Compound, Symmetry, Method, Remark, Debye temperature from elastic constants [K]
InGaAl2SbAs3, Pm, PBEsol, doubtful, 288.4
Hf3Nb5C5N3, Amm2, PET-MAD-S 1.6 (machine-learned potential), -, 568.5
HfGeZrTiO8, I-4, SevenNet-0+D3(BJ) (machine-learned potential), -, 434.6
InAlO3, Cc, PBEsol, -, 413.7
CsRbK2Nb4O12, I4/mmm, PBEsol, -, 653.0
ScInGa2O6, R3, SevenNet-0 (machine-learned potential), -, 487.8
MoTaV2O8, Cm, SevenNet-0 (machine-learned potential), -, 352.0
Li6ZnGa2, C2/m, PET-OMat-S (machine-learned potential), -, 243.3
InGa4As5, Imm2, SevenNet-l3i5 (machine-learned potential), -, 267.7
Cd6Se5S, P31m, PBEsol, -, 184.9
L12 Pd3Au, Pm-3m, PET-OMAD-S (machine-learned potential), -, 228.7
L12 AgPt3, Pm-3m, PET-OMAD-S (machine-learned potential), -, 250.8